Calculated properties

Compound & Symmetry & System & Functional & Remark & Total magnetic moment per atom [μB per atom] \\
\hline
trigonal MnFe$_2$ & P$\bar{3}$m1 & (10$\bar{1}$0) facet, 6.8 Å film & PBEsol & - & 2.01 \\
YCu2Er & Fm-3m & - & PBEsol & - & 0.62 \\
Cr2TiS4 & C2/m & (001) surface, 15.8 Å film & PBEsol & - & 0.54 \\
Ru2Ir & - & (0001) film, about 13 Å thick ({111} on the underlying cubic axes), with Co for the outermost Ru & RPBE & - & 0.63 \\
VSeTe & P-3m1 & - & r2SCAN & - & 0.32 \\
cobalt & - & (0001)-oriented slab, about 12 Å thick, with Ir for the outermost Co & PBEsol & - & 1.15 \\
CoPt & - & (11$\bar{2}$0)-oriented slab, about 8 Å thick ({110} on the underlying cubic axes), with Ir for the outermost Co & optB88-vdW & - & 0.82 \\
tetragonal TiVO$_4$ & I$\bar{4}$m2 & (100) facet, 7.5 Å film & PBEsol & - & 0.12 \\
tetragonal Nb$_4$CrN$_5$ & I4/mmm & (110) facet, 8.6 Å film & r2SCAN & not the ground state & 0.29 \\
Cr2SbTe & P-6m2 & - & HSEsol & - & 1.74 \\
L10 NiFe & P4/mmm & (110) facet, 8.7 Å film & LDA & - & 1.62 \\
orthorhombic Ti$_4$Fe$_5$CoGa$_2$ & Amm2 & - & PBEsol & doubtful & 0.58 \\